Computed values

Task: estimate the HSE06 with spin–orbit coupling result for the interface of In$_{x}$Ga$_{1-x}$As (x = 0.9375) with In$_{0.25}$Al$_{0.75}$As$_{0.75}$Sb$_{0.25}$, (001) orientation, at the in-plane lattice constant of InAs.
Answer: conduction band lineup (second layer measured from the first layer) 0.991 eV, valence band lineup (first layer measured from the second layer) -0.0346 eV, theoretical band gap of the first layer 0.277 eV and theoretical band gap of the second layer 1.23 eV